Computed values

We ran evGW0@r²SCAN on Bi2Ge3O9 (P63/m) and found that its calculated widest gap near the Fermi level is 5.455 eV and its calculated gap between filled and empty levels is 5.455 eV.